clean monoclinic HfO2(-111) surface, reaction Hf* + 4 CH3COOH(g) → Hf vacancy holding 4 H + Hf(CH3COO)4(g) at a top Hf atom (originally bonded to 6 O), 1.31 nm² slab cell
functional: HSE06-D3(BJ)//r2SCAN+rVV10
remark: r2SCAN+rVV10 missed its lab check on which materials etch; the last uptake includes an O atom's return to its site
overall reaction energy per removed atom: -1.74 eV

fluorinated (-111) surface of monoclinic HfO2 with 18.3 F atoms per nm², reaction Hf* + 4 F* + HBr(g) → Hf vacancy + HfF3Br(g) + HF(g) at a top Hf atom (originally bonded to already come out onto the surface, 6.3 Å from its site, and has 6 F), for a reconstructed variant of the surface, lateral cell area 1.31 nm²
functional: RPBE//r2SCAN+rVV10
remark: r2SCAN+rVV10 missed its lab check on which materials etch; the surface has many rebuilt forms, and lower ones may exist; the surface is metastable, as it has a lower form
overall reaction energy per removed atom: 1.26 eV